First-principles data

When the rubidium silver sulfide RbAg3S2 (No. 164) is calculated with r2SCAN, the ε∞ (r2SCAN) is 4.97.